With transition-state theory on optB88-vdW//r2SCAN+rVV10, we obtain for MoCl5 adsorbed on SiO2(101) (α-cristobalite, 4.9 single SiOH/nm²) (1.63 nm² of surface per supercell) (remark: not checked against measurements; includes a surface proton's move) an activation energy for molecular desorption from the Arrhenius equation at 250 °C of 1.05 eV, a log10(k_des/s⁻¹) for molecular desorption at 150 °C of 6.2, a log10(k_des/s⁻¹) for molecular desorption at 250 °C of 8.6, a log10(k_des/s⁻¹) for molecular desorption at 350 °C of 10.2 and a log10(k_des/s⁻¹) for molecular desorption at 450 °C of 11.4.